At the r2SCAN+rVV10 level, Cu2(NO3)4·5H2O in C2/c shows a B0 of 26 GPa.